Computed values

Task: estimate the DFT-r2SCAN result for the neutral point defect V_S in chalcopyrite silver aluminum sulfide (sulfur-rich environment).
Answer: energy of formation with atoms fixed at their unrelaxed positions 4.49 eV and change in net magnetic moment 0.0 Bohr magnetons

Q: What does DFT-r2SCAN give for a neutral Ge vacancy in alpha-ThSi2-type LaGe2 in I41/amd (Ge-rich)?
A: The energy of formation with atoms fixed at their unrelaxed positions is 0.36 eV.

Q: What does DFT-r2SCAN give for the neutral point defect V_O in LaNbO₃(TeO₃) in P1̄, triclinic (2i, frac. coords. 0.0 0.1 0.79, μ_O at the O-rich limit)?
A: The energy of formation with atoms fixed at their unrelaxed positions is 3.77 eV and the change in net magnetic moment is 0.0 Bohr magnetons.

Task: estimate the DFT-r2SCAN result for a neutral Ag vacancy in Ag3Ga2AlSe6 in I-4 (site 2c at 0 0.5 0.25, Ag-rich).
Answer: energy of formation with atoms fixed at their unrelaxed positions 1.07 eV

Task: estimate the DFT-r2SCAN result for the neutral point defect V_La in LaGdHf₂O₇ in Imma, orthorhombic (lanthanum-rich environment).
Answer: energy of formation with atoms fixed at their unrelaxed positions 15.73 eV and change in net magnetic moment 1 Bohr magnetons

Task: estimate the DFT-r2SCAN result for the neutral point defect V_Pd in TaPd₂ in Immm, orthorhombic (palladium-rich environment).
Answer: energy of formation with atoms fixed at their unrelaxed positions 2.58 eV and change in net magnetic moment 0.0 Bohr magnetons

Task: estimate the DFT-r2SCAN result for the neutral point defect V_C in Y₄C₅ in Pbam, orthorhombic (C-rich environment, lattice site 4h, frac. coords 0.1 0.66 0.5).
Answer: energy of formation with atoms fixed at their unrelaxed positions 1.72 eV

Q: What does DFT-r2SCAN give for the neutral point defect V_Tl in SmScHgTl in F4̄3m, cubic (thallium-rich environment)?
A: The energy of formation with atoms fixed at their unrelaxed positions is 1.82 eV and the change in total magnetization ΔM (4f moments not counted) is 0.1 Bohr magnetons.

Q: What does DFT-r2SCAN give for the neutral point defect V_O in Mg₃Ta₂O₈ in Cmce, orthorhombic (Wyckoff site 16g, x = 0.24, y = 0.12, z = 0.49, oxygen-rich environment)?
A: The energy of formation with atoms fixed at their unrelaxed positions is 6.68 eV and the change in net magnetic moment is 0.0 Bohr magnetons.

Q: What does DFT-r2SCAN give for the neutral point defect Vac_Ni in NiCo₄VS₈ in R3m, rhombohedral (nickel-rich environment)?
A: The energy of formation with atoms fixed at their unrelaxed positions is 0.87 eV and the change in net magnetic moment is 0.0 Bohr magnetons.

Task: estimate the DFT-r2SCAN result for the neutral point defect V_Ge in HfGeTe in P4/nmm, tetragonal (germanium-rich environment).
Answer: energy of formation with atoms fixed at their unrelaxed positions 2.03 eV

Task: estimate the DFT-r2SCAN result for a neutral Pd vacancy in PdAl in P213 (Pd-rich).
Answer: energy of formation with atoms fixed at their unrelaxed positions 2.53 eV and change in net magnetic moment 0.0 Bohr magnetons

Task: estimate the DFT-r2SCAN result for a neutral O vacancy in SrGe4O9 in P321 (site 3f at 0.51 0 0.5, O-rich).
Answer: energy of formation with atoms fixed at their unrelaxed positions 4.53 eV and change in net magnetic moment 0.0 Bohr magnetons

Task: estimate the DFT-r2SCAN result for a neutral Ba vacancy in Ba2MgSi2O7 in P-421m (Ba-rich).
Answer: energy of formation with atoms fixed at their unrelaxed positions 11.53 eV and change in net magnetic moment 2 Bohr magnetons

Q: What does DFT-r2SCAN give for the neutral point defect V_Mg in Mg₂SnSiP₄ in I4̄, tetragonal (2c position, (x, y, z) = (0, 0.5, 0.25), magnesium-rich environment)?
A: The energy of formation with atoms fixed at their unrelaxed positions is 4.49 eV and the change in net magnetic moment is 0.0 Bohr magnetons.

Q: What does DFT-r2SCAN give for the neutral point defect V_Ho in Ho₂ReC₂ in Pnma, orthorhombic (4c position, (x, y, z) = (0.03, 0.25, 0.22), holmium-rich environment)?
A: The energy of formation with atoms fixed at their unrelaxed positions is 5.16 eV and the change in total magnetization ΔM (4f moments not counted) is 0.0 Bohr magnetons.

Q: What does DFT-r2SCAN give for a neutral O vacancy in Ca2RuIrO6 in C2/m (site 4i at 0.37 0 0.45, O-rich)?
A: The energy of formation with atoms fixed at their unrelaxed positions is 3.96 eV and the change in net magnetic moment is 0.0 Bohr magnetons.

Task: estimate the DFT-r2SCAN result for a neutral B vacancy in Nb7B4C4 in Immm (site 4i at 0 0 0.47, B-rich).
Answer: energy of formation with atoms fixed at their unrelaxed positions 2.10 eV and change in net magnetic moment 0.0 Bohr magnetons

Q: What does DFT-r2SCAN give for a neutral Co vacancy in Ta4Co2C in Fd-3m (Co-rich)?
A: The energy of formation with atoms fixed at their unrelaxed positions is 2.35 eV and the change in net magnetic moment is -1.9 Bohr magnetons.

Q: What does r²SCAN+rVV10 give for the neutral point defect V_Cl in In(TeO₃)Cl in P2₁/c, monoclinic (chlorine-rich environment)?
A: The energy of formation with atoms fixed at their unrelaxed positions is 3.94 eV and the change in net magnetic moment is 1 Bohr magnetons.

Task: estimate the DFT-r2SCAN result for a neutral O vacancy in CuWO4 in P-1 (site 2i at 0.16 0.77 0.8, O-rich).
Answer: energy of formation with atoms fixed at their unrelaxed positions 4.28 eV and change in net magnetic moment 0.1 Bohr magnetons

Task: estimate the DFT-r2SCAN result for a neutral Ca vacancy in CaH2P2O7 in C2/c (Ca-rich).
Answer: energy of formation with atoms fixed at their unrelaxed positions 13.43 eV and change in net magnetic moment 2 Bohr magnetons

Task: estimate the DFT-r2SCAN result for the neutral point defect V_P in Be₂Sn₂As₃P in C2, monoclinic (phosphorus-rich environment).
Answer: energy of formation with atoms fixed at their unrelaxed positions 3.14 eV and change in net magnetic moment 1 Bohr magnetons

Q: What does DFT-r2SCAN give for a neutral Pd vacancy in ScPdGe in P-62m (Pd-rich)?
A: The energy of formation with atoms fixed at their unrelaxed positions is 2.20 eV and the change in net magnetic moment is 0.0 Bohr magnetons.